Crystal, Symmetry, Functional, Atomic volume [Å³/atom]
monoclinic NaMn2SbO6, "C2/m, monoclinic", DFT-r2SCAN, 13